MACE-MPA-0 (machine-learned potential) gives C15 CaNi2 (space group Fd-3m) a longitudinal speed of sound in a polycrystal of 4.897 km/s, a transverse speed of sound in a polycrystal of 2.707 km/s and an elastic Debye temperature of 360.4 K.

SevenNet-l3i5 (machine-learned potential) gives TmCd3 (space group #221) a longitudinal speed of sound in a polycrystal of 3.040 km/s, a transverse speed of sound in a polycrystal of 1.442 km/s and an elastic Debye temperature of 168.4 K.

GFN1-xTB (tight binding) predicts that TiPd7 (space group #225) (at 3 GPa) has a longitudinal speed of sound in a polycrystal of 4.468 km/s, a transverse speed of sound in a polycrystal of 1.976 km/s and an elastic Debye temperature of 268.0 K.

SevenNet-l3i5 (machine-learned potential) predicts that LiNi3C (space group #221) has a longitudinal speed of sound in a polycrystal of 6.205 km/s, a transverse speed of sound in a polycrystal of 2.891 km/s and an elastic Debye temperature of 441.5 K.

PET-OMAD-S+D3(BJ) (machine-learned potential) gives lithium tetracyanoborate (LiBC4N4) (space group #215) a longitudinal speed of sound in a polycrystal of 5.299 km/s, a transverse speed of sound in a polycrystal of 1.293 km/s and an elastic Debye temperature of 173.8 K.

SevenNet-0 (machine-learned potential) gives NaAu3GeTe4 (space group #215) a longitudinal speed of sound in a polycrystal of 2.232 km/s, a transverse speed of sound in a polycrystal of 0.721 km/s and an elastic Debye temperature of 75.59 K.

PET-MAD-S 1.6 (machine-learned potential) predicts that Pd7Tl (space group #225) has a longitudinal speed of sound in a polycrystal of 3.960 km/s, a transverse speed of sound in a polycrystal of 1.647 km/s and an elastic Debye temperature of 221.5 K.

MACE-MPA-0 (machine-learned potential) predicts that Cr3Ge (space group #225) has a longitudinal speed of sound in a polycrystal of 5.165 km/s, a transverse speed of sound in a polycrystal of 2.320 km/s and an elastic Debye temperature of 338.0 K.

r²SCAN gives Nb2MnFeIr2Al2 (space group #115) a longitudinal speed of sound in a polycrystal of 5.886 km/s, a transverse speed of sound in a polycrystal of 3.178 km/s and an elastic Debye temperature of 436.2 K.

PET-OMAD-S (machine-learned potential) gives cobalt phosphoselenide (CoPSe) (space group #198) a longitudinal speed of sound in a polycrystal of 6.600 km/s, a transverse speed of sound in a polycrystal of 4.030 km/s and an elastic Debye temperature of 549.5 K.

r²SCAN predicts that WMo3 (space group Fm-3m) (at 5 GPa) has a longitudinal speed of sound in a polycrystal of 6.284 km/s, a transverse speed of sound in a polycrystal of 3.397 km/s and an elastic Debye temperature of 453.2 K.

MACE-MPA-0 (machine-learned potential) gives RhPd7 (space group #225) a longitudinal speed of sound in a polycrystal of 4.446 km/s, a transverse speed of sound in a polycrystal of 2.199 km/s and an elastic Debye temperature of 296.1 K.